Crystal  Space group  measured  Theory  Result
triclinic C₁₄H₁₅N₅O  P1̄  -  r2SCAN+rVV10 shifted to the HSE06 gap  refractive index at 589 nm (at 33° from c) 1.62; refractive index at 589 nm (at 25° from a) 1.96; refractive index at 589 nm (at 17° from b) 3.31
triclinic Hf₂ON₂  P1  -  r2SCAN shifted to the HSE06 gap  refractive index at 589 nm (nearly perpendicular to the ab plane) 2.70; refractive index at 589 nm (along b) 2.77; refractive index at 589 nm (at 3° from a) 3.06
rhombohedral NaCeIn₂Br₆  R3  -  r2SCAN+U shifted to the HSE06 gap  refractive index at 589 nm (across c) 1.86; refractive index at 589 nm (along c) 1.84
tetragonal RbMg₄Bi₂As  P4/mmm  -  r2SCAN shifted to the HSE06 gap + spin-orbit coupling  refractive index at 589 nm (across c) 3.56; refractive index at 589 nm (along c) 3.54
orthorhombic BiInS  Pnma  -  r2SCAN shifted to the HSE06 gap + spin-orbit coupling  refractive index at 589 nm (along a) 4.29; refractive index at 589 nm (along b) 3.42; refractive index at 589 nm (along c) 3.63
monoclinic CsKRuO₄  P2₁/m  -  r2SCAN shifted to the HSE06 gap  refractive index at 589 nm (perpendicular to the ab plane) 1.88; refractive index at 589 nm (at 7° from a) 1.93; refractive index at 589 nm (at 7° from b) 1.96
trigonal TlHgIrF₆  P3̄1c  -  r2SCAN shifted to the HSE06 gap  refractive index at 589 nm (across c) 2.34; refractive index at 589 nm (along c) 1.74
monoclinic Sr₆ZnRu₂O₁₂  C2/m  -  r2SCAN shifted to the HSE06 gap  refractive index at 589 nm (perpendicular to the ab plane) 2.33; refractive index at 589 nm (along b) 2.58; refractive index at 589 nm (along a) 2.60
enargite (Cu₃AsS₄)  -  refractive index = 3.081 (enargite, least principal value), refractive index = 2.82 (enargite, least principal value)  r2SCAN shifted to the HSE06 gap  refractive index at 589 nm (along a) 3.39; refractive index at 589 nm (along b) 3.10; refractive index at 589 nm (along c) 3.51
monoclinic Rb₂CaCeO₄  P2/m  -  r2SCAN shifted to the HSE06 gap  refractive index at 589 nm (at 39° from c) 1.81; refractive index at 589 nm (along b) 1.90; refractive index at 589 nm (at 21° from a) 1.96
Cs2Ag2HgCl6  R-3m  -  r2SCAN+rVV10 shifted to the HSE06 gap  refractive index at 589 nm (across c) 1.99; refractive index at 589 nm (along c) 1.89
tetragonal RaPaO₂N  P4/mmm  -  r2SCAN shifted to the HSE06 gap + spin-orbit coupling  refractive index at 589 nm (across c) 2.19; refractive index at 589 nm (along c) 2.49
tetragonal Nd₂Fe₂O₃Se₂  I4/mmm  -  r2SCAN shifted to the HSE06 gap  refractive index at 589 nm (across c) 2.49; refractive index at 589 nm (along c) 2.29
C16H21BrO  P21  -  r2SCAN+rVV10 shifted to the HSE06 gap  refractive index at 589 nm (along b) 1.59; refractive index at 589 nm (along c) 1.74; refractive index at 589 nm (perpendicular to the bc plane) 1.84
trigonal Sr₃Al₂PuO₉  P3̄m1  -  r2SCAN shifted to the HSE06 gap  refractive index at 589 nm (across c) 2.20; refractive index at 589 nm (along c) 2.21
monoclinic Pm₂MgTiO₆  P2₁/c  -  r2SCAN shifted to the HSE06 gap  refractive index at 589 nm (at 22° from c) 2.10; refractive index at 589 nm (along b) 2.13; refractive index at 589 nm (at 13° from a) 2.14
monoclinic Tl₃Ho₂BiTe₆  C2/m  -  r2SCAN+rVV10 shifted to the HSE06 gap  refractive index at 589 nm (along b) 4.38; refractive index at 589 nm (at 43° from c) 4.41; refractive index at 589 nm (at 25° from a) 4.86
monoclinic NaAgGaCl₅  C2/c  -  r2SCAN+rVV10 shifted to the HSE06 gap  refractive index at 589 nm (along c) 1.71; refractive index at 589 nm (perpendicular to the bc plane) 1.73; refractive index at 589 nm (along b) 1.77
trigonal LaAgMo₂O₈  P3̄m1  -  r2SCAN shifted to the HSE06 gap  refractive index at 589 nm (across c) 1.95; refractive index at 589 nm (along c) 1.98
trigonal Cu₂FeF₉  P3̄m1  -  r2SCAN+U shifted to the HSE06 gap  refractive index at 589 nm (across c) 2.13; refractive index at 589 nm (along c) 2.08
orthorhombic Rb₂KNpO₅  Immm  -  r2SCAN shifted to the HSE06 gap + spin-orbit coupling  refractive index at 589 nm (along a) 1.89; refractive index at 589 nm (along b) 1.87; refractive index at 589 nm (along c) 1.89
monoclinic Pr₃Si₂O₈Cl  C2/c  -  r2SCAN shifted to the HSE06 gap  refractive index at 589 nm (at 40° from c) 1.85; refractive index at 589 nm (along b) 1.86; refractive index at 589 nm (at 32° from a) 1.88
monoclinic C₁₂H₁₂BrNO₅  P2₁  -  r2SCAN+rVV10 shifted to the HSE06 gap  refractive index at 589 nm (perpendicular to the ab plane) 1.68; refractive index at 589 nm (along b) 1.84; refractive index at 589 nm (along a) 2.20
triclinic Mg₂VWO₆  P1  -  r2SCAN+U shifted to the HSE06 gap  refractive index at 589 nm (at 32° from b) 2.24; refractive index at 589 nm (at 56° from a) 2.22; refractive index at 589 nm (at 35° from a) 2.73
Cu6Fe2SnS8  P-4m2  -  r2SCAN shifted to the HSE06 gap  refractive index at 589 nm (across c) 4.12; refractive index at 589 nm (along c) 3.98
monoclinic C₁₄H₂₂O₂  P2₁  -  r2SCAN+rVV10 shifted to the HSE06 gap  refractive index at 589 nm (at 35° from c) 1.62; refractive index at 589 nm (along b) 1.63; refractive index at 589 nm (at 20° from a) 1.66
hexagonal Rb₄Na₂BiP  P6̄m2  -  r2SCAN+rVV10 shifted to the HSE06 gap  refractive index at 589 nm (across c) 2.98; refractive index at 589 nm (along c) 3.12
triclinic C₂₈H₂₈Cu₂I₂N₆S₂  P1̄  -  r2SCAN+rVV10 shifted to the HSE06 gap  refractive index at 589 nm (at 49° from b) 1.71; refractive index at 589 nm (at 44° from a) 2.03; refractive index at 589 nm (at 36° from c) 2.15
trigonal Ba₂NF  P3̄m1  -  r2SCAN shifted to the HSE06 gap  refractive index at 589 nm (across c) 2.54; refractive index at 589 nm (along c) 2.42
WMoO6  R3m  -  r2SCAN shifted to the HSE06 gap  refractive index at 589 nm (across c) 2.47; refractive index at 589 nm (along c) 2.19
triclinic K₂UCl₄F₂  P1̄  -  r2SCAN+U shifted to the HSE06 gap  refractive index at 589 nm (at 45° from a) 1.61; refractive index at 589 nm (at 41° from c) 1.67; refractive index at 589 nm (at 52° from b) 1.70
orthorhombic RbSm₂Ag₃Se₅  Cmcm  -  r2SCAN+rVV10 shifted to the HSE06 gap  refractive index at 589 nm (along a) 2.97; refractive index at 589 nm (along b) 2.92; refractive index at 589 nm (along c) 3.09